DFT results

We ran r²SCAN on the point defect V$_{\mathrm{Sb}}^{×}$ (site 1 of 3) in InAl$_5$P$_3$Sb$_3$ in No. 156 (48-atom simulation cell, with respect to the elemental phases) (remark: doubtful) and found that its formation enthalpy is 1.30 eV.
We ran PET-OMat-S (machine-learned potential) on the point defect V$_{\mathrm{Se}}^{×}$ in ordered CdS$_{0.75}$Se$_{0.25}$ in No. 115 (32-atom simulation cell, with respect to the elemental phases) and found that its formation enthalpy is 2.69 eV.